First-principles data

Task: estimate the DFT (PBEsol) result for interstitial O at the (101) twin boundary in C54 TiSi2 (one solute atom per 0.80 nm², with a the shortest axis and c the longest) (remark: not checked against measurements).
Answer: segregation energy at the most stable site, relative to an interstitial site in bulk TiSi2 (negative = favourable) -0.37 eV